At the DFT-r2SCAN level, tetragonal Ni7GaP2 [I4/mmm] shows an electronic density of states at the Fermi level N(EF) of 0.49 per eV per atom. According to DFT-r2SCAN, rhombohedral ordered Hf0.25Zr0.75Nb2 [R3m] has an electronic density of states at the Fermi level N(EF) of 1.79 per eV per atom. At the DFT-r2SCAN level, monoclinic Ba2AgIn2 [C2/m] shows an electronic density of states at the Fermi level N(EF) of 0.55 per eV per atom. At the DFT-r2SCAN level, Hf8In [I4/mmm] shows an electronic density of states at the Fermi level N(EF) of 0.84 per eV per atom. According to DFT-r2SCAN, hexagonal La3CoGa3Ge2 [P-62m] has an electronic density of states at the Fermi level N(EF) of 0.38 per eV per atom. At the DFT-r2SCAN level, ZrCrAl [Imma] shows an electronic density of states at the Fermi level N(EF) of 0.58 per eV per atom. According to DFT-r2SCAN, monoclinic YNi3Zn9 [C2/m] has an electronic density of states at the Fermi level N(EF) of 0.43 per eV per atom. At the r2SCAN+rVV10 level, tetragonal In4PbBi3 [I4/mcm] shows an electronic density of states at the Fermi level N(EF) of 0.41 per eV per atom.